Simulation summary

| Crystal | System | Method | Remark | log10(kf/s⁻¹) at 200 °C | log10(kf/s⁻¹) at 300 °C | log10(kf/s⁻¹) at 400 °C |
|---|---|---|---|---|---|---|
| the reaction Mo(PF3)6* → Mo(PF3)5* + PF3* on Mo(110) precovered with 3.4 I per nm² | 1.75 nm² cell | harmonic transition-state theory on rev-vdW-DF2 | this method missed its lab check on clean surfaces' barriers; a ligand is bound by another atom than usual; the barrier may be too high, as the path starts above the reactants' lowest state; only an estimate, as no saddle converged | -5.8 | -2.3 | 0.2 |